DFT results

V6O13 in C2/m, #12; HSE03; net spin moment 0.21 Bohr magnetons per atom
MgZnO2 in P3m1, +3% biaxial strain in the (0001) plane; PET-MAD-S 1.6 (machine-learned potential); cell volume per atom 11.9 Å³ per atom
TaTiGeSi3 in C2, #5; GGA-PBEsol; a-axis lattice constant 4.818 Å; lattice parameter b 8.323 Å; c-axis lattice parameter 4.947 Å; mass per unit volume 7.389 g/cm³; avg. NN distance rNN 2.555 Å; β (conventional cell) 119.1 degrees
MnPdCoFe in Pmmm, #47; GGA-PBEsol; mass per unit volume 9.053 g/cm³; avg. NN distance rNN 2.534 Å; a-axis lattice constant 3.082 Å; lattice parameter b 4.023 Å; c-axis lattice parameter 4.085 Å; average nearest-neighbor distance at the 12-coordinate Mn site 2.653 Å
BVO4 in Cmmm; GGA-PBEsol; mass per unit volume 4.272 g/cm³; avg. NN distance rNN 1.728 Å; a-axis lattice constant 5.933 Å; lattice parameter b 6.489 Å; c-axis lattice parameter 2.539 Å; average nearest-neighbor distance at the 6-coordinate B site 1.745 Å
LiBaGaF6 in P312; PET-MAD-S 1.6 (machine-learned potential); energy relative to the P-31c ordering 0.135 meV per atom
alpha-CdSO4 in Pmn21; GGA-PBEsol; electron band mass 0.42 mₑ
ordered PbS0.5Se0.25Te0.25 in Pm, #6; DFT-LDA (remark: doubtful: it includes the strain energy of another functional's geometry); formation energy from the elements -0.47 eV per atom